Computed values

Task: estimate the HSE06 at r2SCAN's lattice result for a defect pair of substitutional tin on the silicon site and substitutional phosphorus on the silicon site in α-quartz SiO$_2$ (P3$_2$21) (q = 0, point group C1).
Answer: average P–O bond length over 4 bonds to the defect P 1.530 Å